With PBEsol on HSE06 geometries, we obtain for F on O's site next to In on Hf's site in monoclinic HfO2 in P21/c (charge -1, spin 1/2, on the O site with 3 Hf at a mean 2.08 Å, about C1 symmetry, nucleus: O with 2 Hf at 1.97 to 2.06 Å and 1 In at 2.16 Å, 2.16 Å from the atom with the most spin) (remark: this charge is never the stable one) an isotropic ¹⁷O hyperfine coupling a of -72.5 MHz, an axial ¹⁷O hyperfine coupling b (A∥ = a + 2b) of -5.83 MHz, a quadrupole coupling eQVzz/h of ¹⁷O of -1.67 MHz and a net spin on the atom (in its Voronoi cell) of 0.051 electrons.

Calculations on a scandium-on-zirconium substitution in monoclinic zirconia (charge 0, spin 1/2, about C1 symmetry, nucleus: O with 3 Zr at 2.05 to 2.21 Å, 2.7 Å from the atom with the most spin) with HSE06 (remark: a lower, rearranged state exists) yield an isotropic ¹⁷O hyperfine coupling a of -11.0 MHz, an axial ¹⁷O hyperfine coupling b (A∥ = a + 2b) of -9.81 MHz, a quadrupole coupling eQVzz/h of ¹⁷O of -1.44 MHz, a field-gradient asymmetry η of 0.80, a net spin on the atom (in its Voronoi cell) of 0.056 electrons and a net s spin on the atom (in its PAW sphere) of 0.002 electrons.